DFT results

formula	symmetry	theory	remark	min. optical phonon freq. at Γ (imag. as negative) [cm-1]
Co2Pt3Ni	P-3m1	DFT (PBEsol)	-	69.96
Nb4AuAlC2	P-6m2	DFT (PBEsol)	-	72.88
Sr2IrCuO6	I4/m	DFT (PBEsol)	not the ground state	111.6
Cu2CdGeS3Se	Cm	DFT (PBEsol)	-	54.24
BaAgSbSe3	P2_1/m	MACE-MPA-0 (machine-learned potential)	-	31.20
ordered SrMg0.5Zn0.5	Fm-3m	DFT (PBEsol)	-	63.28
Zr2RhAu6	C2/m	PET-OMat-S (machine-learned potential)	-	57.02
Mg5Sb	Cmmm	MACE-MPA-0 (machine-learned potential)	-	64.17